Computed values

Fr8Hg2AsP3 (space group Pm) by r2SCAN meta-GGA → energy of mixing from Fr4HgP2 and Fr4HgAs2 in the R-3m structure 0.433 meV/atom